Calculated properties

We ran DFT-PBE on tetragonal Co$_2$Fe$_2$Nb$_9$Si (I4/mcm) and found that its volume per atom is 15.7 Å3/atom.
We ran DFT (LDA) on D03 Fe$_3$Ge (ferromagnetically ordered) (remark: doubtful: it includes the strain energy of another functional's geometry) and found that its heat of formation is -0.13 eV/atom.
We ran DFT-PBEsol on hexagonal Ag$_3$Ca$_3$P$_2$Sb (P$\bar{6}$) and found that its computed band-gap energy is 0.00 eV.
We ran DFT-r2SCAN on Fr5BrClI3 (P-1) (P1 order with 42% unlike pairs) and found that its energy relative to the Cm ordering with 37% unlike pairs is 1.050 meV/atom.